Simulation summary

Crystal  Case  Functional  Remark  Result
interstitially dissolved S in the subsurface region of NiAl(110) terminated by Al and Ni  most stable subsurface site at depths of 2.15 to 4.3 Å, 1.4 S per nm²  rev-vdW-DF2  a whole plane shifted sideways, so it may depend on the slab's size; metastable, as a structure with a displaced host atom lies lower  perpendicular height of sulfur measured from the outermost atoms of the clean surface -2.56 Å; shortest S–Ni distance 2.14 Å; shortest S–Al distance 2.20 Å; q_Bader(S) -1.29 e
S in place of one Mo atom 3.1 Å below the Si-terminated tetragonal MoSi2(112) surface  S relaxes off the site  rev-vdW-DF2  -  perpendicular height of sulfur measured from the outermost atoms of the clean surface -2.28 Å; off-center displacement of S 0.96 Å; shortest S–Si distance 2.24 Å; shortest S–Mo distance 2.53 Å; q_Bader(S) -1.23 e; maximum host-atom displacement Δr_max 0.41 Å